First-principles data

monoclinic HfZrO4 (space group Pc), lanthanum–magnesium complex (LaHf–MgHf), alloy with ordered site occupancy; r²SCAN (remark: the host may rearrange around La_Hf–Mg_Hf(+1); the host may rearrange around Mg_Hf(+1); a lower state of Mg_Hf(+1) may be missing); association energy (energy cost of separating the pair) for La_Hf⁰ + Mg_Hf⁺ ⇌ (La_Hf-Mg_Hf)⁺ 1.19 eV
orthorhombic HfO2 (space group Pca21), strontium–tantalum complex (SrHf–TaHf); PBE0 (remark: Sr_Hf–Ta_Hf(-7) may not be converged; some electrons of Sr_Hf–Ta_Hf(-7) may be the host's own; some electrons of Ta_Hf(-5) may be the host's own; Ta_Hf(-5) may not be converged); association energy (energy cost of separating the pair) for Sr_Hf²⁻ + Ta_Hf⁵⁻ ⇌ (Sr_Hf-Ta_Hf)⁷⁻ -1.16 eV
α-quartz SiO2 (space group P3221), S on O's site next to interstitial Cu; PBE0 (remark: the host may rearrange around S_O–Cu_i(-1); the host may rearrange around Cu_i(-1)); association energy (energy cost of separating the pair) for S_O⁰ + Cu_i⁻ ⇌ (S_O-Cu_i)⁻ 0.62 eV
wurtzite ZnO, sulfur–vacancy complex (SO–VZn); HSE (remark: S_O–v_Zn can rearrange into a lower defect); association energy (energy cost of separating the pair) for Fermi energy at mid-gap 1.53 eV; association energy (energy cost of separating the pair) for Fermi energy at the conduction band edge 0.69 eV; association energy (energy cost of separating the pair) for neutral pair from neutral constituents 2.22 eV
wurtzite AlN, germanium–hafnium complex (GeAl–HfAl); HSE; association energy (energy cost of separating the pair) for Fermi energy at the valence band edge -0.56 eV; association energy (energy cost of separating the pair) for Fermi energy at mid-gap -0.56 eV; association energy (energy cost of separating the pair) for Fermi energy at the conduction band edge 1.46 eV; association energy (energy cost of separating the pair) for neutral pair from neutral constituents 1.79 eV
alpha-Al2O3, zinc–vacancy complex (ZnAl–VAl); HSE (remark: Zn_Al–v_Al(-4) may not be converged; Zn_Al–v_Al can rearrange into a lower defect; v_Al can rearrange into a lower defect); association energy (energy cost of separating the pair) for Fermi energy at mid-gap -1.08 eV; association energy (energy cost of separating the pair) for Fermi energy at the conduction band edge -1.08 eV
bixbyite In2O3, hafnium–molybdenum complex (HfIn–MoIn); r²SCAN; association energy (energy cost of separating the pair) for Hf_In⁺ + Mo_In²⁺ ⇌ (Hf_In-Mo_In)³⁺ -0.64 eV; association energy (energy cost of separating the pair) for Hf_In⁺ + Mo_In⁺ ⇌ (Hf_In-Mo_In)²⁺ -0.31 eV
monoclinic ZrO2 (space group P21/c), La on Zr's site next to Ti on Zr's site; PBE0 (remark: the host may rearrange around La_Zr–Ti_Zr(+1)); association energy (energy cost of separating the pair) for La_Zr⁰ + Ti_Zr⁺ ⇌ (La_Zr-Ti_Zr)⁺ 0.57 eV
cubic Y2O3 (space group Ia-3), Al on Y's site next to interstitial O; r²SCAN; association energy (energy cost of separating the pair) for Al_Y⁺ + O_i⁺ ⇌ (Al_Y-O_i)²⁺ 0.85 eV; association energy (energy cost of separating the pair) for Al_Y⁰ + O_i⁰ ⇌ (Al_Y-O_i)⁰ 0.82 eV; association energy (energy cost of separating the pair) for Al_Y⁰ + O_i²⁻ ⇌ (Al_Y-O_i)²⁻ 0.07 eV
cubic BN (space group F-43m), carbon–vacancy complex (CB–VB); HSE; association energy (energy cost of separating the pair) for C_B⁺ + V_B⁰ ⇌ (C_B-V_B)⁺ 0.19 eV; association energy (energy cost of separating the pair) for C_B⁺ + V_B⁻ ⇌ (C_B-V_B)⁰ 1.30 eV; association energy (energy cost of separating the pair) for C_B⁺ + V_B²⁻ ⇌ (C_B-V_B)⁻ 1.87 eV
diamond-cubic Ge (space group Fd-3m), Sn on Ge's site next to Sn on Ge's site; r²SCAN; association energy (energy cost of separating the pair) for Sn_Ge⁰ + Sn_Ge⁰ ⇌ (Sn_Ge-Sn_Ge)⁰ -0.11 eV
zinc-blende ZnTe, aluminum–vacancy complex (AlZn–VTe); HSE (remark: Al_Zn–v_Te can rearrange into a lower defect; v_Te can rearrange into a lower defect); association energy (energy cost of separating the pair) for Fermi energy at the valence band edge -1.18 eV; association energy (energy cost of separating the pair) for Fermi energy at mid-gap 0.14 eV
monoclinic InGaZnO4 (space group P2/m), zinc–vacancy complex (ZnGa–VIn), alloy with ordered site occupancy; PBE0 (remark: Zn_Ga–v_In(-4) can rearrange into a lower defect; Zn_Ga–v_In(-4) may not be converged; Zn_Ga–v_In can rearrange into a lower defect); association energy (energy cost of separating the pair) for Zn_Ga⁻ + V_In³⁻ ⇌ (Zn_Ga-V_In)⁴⁻ -0.96 eV
alpha-quartz GeO2, fluorine–vacancy complex (FO–VGe); HSE (remark: a lower state of F_O–v_Ge(+2) may be missing; F_O–v_Ge can rearrange into a lower defect; v_Ge can rearrange into a lower defect); association energy (energy cost of separating the pair) for F_O⁺ + V_Ge⁰ + h⁺ ⇌ (F_O-V_Ge)²⁺ 4.22 eV
anatase TiO2 (space group I41/amd), fluorine–magnesium complex (FO–MgTi); HSE (remark: the host may rearrange around F_O–Mg_Ti(+1); the host may rearrange around Mg_Ti(+2)); association energy (energy cost of separating the pair) for Fermi level at the host's own trapped hole's level 0.06 eV
rutile SnO2 (space group P42/mnm), indium–zinc complex (InSn–ZnSn); HSE (remark: the host may rearrange around In_Sn–Zn_Sn(0); the host may rearrange around Zn_Sn(+2)); association energy (energy cost of separating the pair) for Fermi energy at the valence band edge 0.58 eV
β-Ga2O3, germanium–nitrogen complex (GeGa–NO); PBE0 (remark: the host may rearrange around Ge_Ga–N_O(+3)); association energy (energy cost of separating the pair) for Ge_Ga⁺ + N_O²⁺ ⇌ (Ge_Ga-N_O)³⁺ -0.89 eV
Si-I, bismuth–phosphorus complex (BiSi–PSi); HSE; association energy (energy cost of separating the pair) for Bi_Si⁺ + P_Si⁺ ⇌ (Bi_Si-P_Si)²⁺ -0.48 eV; association energy (energy cost of separating the pair) for Bi_Si⁰ + P_Si⁺ ⇌ (Bi_Si-P_Si)⁺ 0.04 eV; association energy (energy cost of separating the pair) for Bi_Si⁰ + P_Si⁺ + e⁻ ⇌ (Bi_Si-P_Si)⁰ 0.55 eV
rock-salt MgO, boron–gallium complex (BMg–GaMg); HSE (remark: B_Mg–Ga_Mg(-3) has rearranged away from the named sites; the host may rearrange around B_Mg–Ga_Mg(-3); some electrons of B_Mg–Ga_Mg(-3) may be the host's own; some electrons of B_Mg(-2) may be the host's own); association energy (energy cost of separating the pair) for Fermi energy at the conduction band edge 1.59 eV
beta-Si3N4 (space group P63/m), carbon–hydrogen complex (C_Si–H_i); r²SCAN; association energy (energy cost of separating the pair) for C_Si⁰ + H_i⁺ ⇌ (C_Si-H_i)⁺ 1.06 eV; association energy (energy cost of separating the pair) for C_Si⁰ + H_i⁻ ⇌ (C_Si-H_i)⁻ 1.98 eV; association energy (energy cost of separating the pair) for C_Si²⁻ + H_i⁻ ⇌ (C_Si-H_i)³⁻ 1.33 eV
cubic C (space group Fd-3m), arsenic–hydrogen complex (As_C–H_i); r²SCAN; association energy (energy cost of separating the pair) for As_C⁺ + H_i⁰ ⇌ (As_C-H_i)⁺ -0.31 eV; association energy (energy cost of separating the pair) for As_C⁺ + H_i⁻ ⇌ (As_C-H_i)⁰ 0.96 eV
ZrSiO4 (space group I41/amd), F on O's site next to La on Zr's site; HSE (remark: F_O–La_Zr(-2) has rearranged away from the named sites; the host may rearrange around F_O–La_Zr(-2); the host may rearrange around F_O(-1)); association energy (energy cost of separating the pair) for Fermi level at the host's own trapped electron's level 0.02 eV
zinc-blende ZnS (space group F-43m), silver–chlorine complex (AgZn–ClS); HSE; association energy (energy cost of separating the pair) for Ag_Zn⁰ + Cl_S⁺ ⇌ (Ag_Zn-Cl_S)⁺ 0.35 eV; association energy (energy cost of separating the pair) for Ag_Zn⁻ + Cl_S⁺ ⇌ (Ag_Zn-Cl_S)⁰ 0.75 eV
molybdenite (MoS2) (space group P63/mmc), phosphorus–titanium complex (PS–TiMo); HSE; association energy (energy cost of separating the pair) for P_S⁻ + Ti_Mo⁰ ⇌ (P_S-Ti_Mo)⁻ -0.25 eV; association energy (energy cost of separating the pair) for P_S⁻ + Ti_Mo⁻ ⇌ (P_S-Ti_Mo)²⁻ -0.70 eV